DFT results

| Compound | Space group | Theory | Remark | Formation energy from the elements [eV/atom] |
|---|---|---|---|---|
| HfNiCuIn | F-43m | r2SCAN | - | -0.34 |
| BaGaPO | P3m1 | PBEsol | - | -1.55 |
| CaHgBr$_2$ | No. 166 | r2SCAN | - | -1.74 |
| Cd$_3$S$_2$Se | No. 186 | HSE06 | doubtful: it includes the strain energy of another functional's geometry | -0.78 |
| CoCu$_2$SiSe$_4$ | No. 121 | r2SCAN+rVV10 | not the ground state | -0.35 |
| Ga₄InAlP₂As₄ | C222, No. 21 | HSE06 | - | -0.47 |
| Ti$_2$PdPtZn$_2$In$_2$ | No. 115 | r2SCAN+rVV10 | - | -0.44 |
| Ba$_2$PdAgC | No. 123 | r2SCAN | - | -0.12 |